{"formula": "Si", "xc": "DFT-PBE", "remark": "without LO-TO splitting", "highest zone-center phonon [cm-1]": 508, "experiment": "highest zone-centre phonon = 520 cm⁻¹ (Raman scattering)"}
{"formula": "WC-type HfS", "xc": "DFT (LDA)", "remark": "without LO-TO splitting", "highest zone-center phonon [cm-1]": 330}
{"formula": "NbRu₂Al", "sg": "Fm3̄m, #225", "xc": "DFT-PBE", "remark": "without LO-TO splitting", "highest zone-center phonon [cm-1]": 296}
{"formula": "ScCu₂", "sg": "I4/mmm, #139", "case": "under 10 GPa", "xc": "DFT-PBEsol", "remark": "without LO-TO splitting", "highest zone-center phonon [cm-1]": 299}
{"formula": "KLaSn2O6", "sg": "P4/mmm", "xc": "DFT-PBE", "remark": "without LO-TO splitting", "highest zone-center phonon [cm-1]": 698}
{"formula": "cubic RbPbI3", "sg": "Pm-3m", "xc": "revPBE", "remark": "without LO-TO splitting", "highest zone-center phonon [cm-1]": 45}
{"formula": "RuFe₃C₄", "sg": "R3, #146", "xc": "PET-OMat-S (machine-learned potential)", "remark": "without LO-TO splitting", "highest zone-center phonon [cm-1]": 763}
{"formula": "hcp Ti", "xc": "DFT-PBE", "remark": "without LO-TO splitting", "highest zone-center phonon [cm-1]": 181}